With DFT (r2SCAN), we obtain for Ga2TeS2 in Cc a computed band gap of 0.91 eV.
With hybrid DFT (HSE06), we obtain for clinopyroxene ZnCaGe2O6 in C2/c, monoclinic a computed band gap of 4.45 eV.
Calculations on RuLaCa2O6 in Pc, monoclinic with DFT (r2SCAN) yield a computed band gap of 1.54 eV.
With DD-r²SCANH with spin-orbit coupling, we obtain for MgZrO3 in R3c a computed band gap of 7.60 eV.
Calculations on WCrBa2O6 in I4/mmm, tetragonal with r²SCAN+U yield a computed band gap of 0.82 eV.
Calculations on Ta2SrBa3O9 in P63/m, hexagonal with DD-r²SCANH with spin-orbit coupling yield a computed band gap of 6.95 eV.
Calculations on Cd2Si2AsP3 in C2 (start: r²SCAN) with GW (G0W0 from r²SCAN) yield a computed band gap of 2.03 eV.
Calculations on Ga2TeSe4 in I4/m, tetragonal with HSEsol yield a computed band gap of 2.19 eV.